Simulation summary

According to PBEsol, Mg2Co3Ga [#166] has a net moment of 0.60 μB/atom.